Task: estimate the RPBE//r2SCAN+rVV10 result for the etch step (*O)2Si(CH3)2 + HF(g) + H2O(g) → (*O)2SiF(CH3) + CH4(g) + H2O(g) (HF replacing CH3, with H2O as the proton's relay) on amorphous SiO2 with 4.1 Si-CH3 per nm² (at the Si that starts bonded to O at 1.64, O at 1.65, C at 1.84 and C at 1.85 Å, whose 1.85 Å bond breaks, 1.45 nm² cell) (remark: not checked against measurements; a better way to the gas may need less; may include the release of crowding strain; one patch of a glass that a learned potential made; one site of one small amorphous model).
Answer: desorption energy of both gaseous products -0.17 eV